First-principles data

| Compound | Symmetry | Case | Functional | Remark | Result |
|---|---|---|---|---|---|
| IrRhNi2 | I-4m2 | Au substituting for Rh, 1 in 9 | r2SCAN+SOC | - | mean density of states in a window of roughly ±0.4 eV centred on EF 1.298 states/eV per atom |
| BaTeSe2 | P4mm | bismuth replacing selenium (BiSe), 12.5% Bi | PBEsol+D3(BJ) | doubtful | mean density of states in a window of roughly ±0.4 eV centred on EF 0.291 states/eV per atom |
| Pd2HfP2(11-20) slab | P-3m1 | 5.8 Å film | PBEsol | - | work function Φ 4.7 eV |
| MoK2O2S2(001) slab | C2/c | 8.2 Å film | HSE06 | - | EA 3.0 eV |